[MS-PBEl] Sn2GeSi9 (Pmm2, No. 25), neutral v_Ge, 48-atom supercell, elemental reference states (remark: doubtful: it includes the strain energy of another functional's geometry): formation energy = 1.6 eV
[N12-SX] ordered HfSe1.25Te0.75 (Pm, No. 6): calculated widest gap near the Fermi level = 0.308 eV, calculated gap between filled and empty levels = 0.308 eV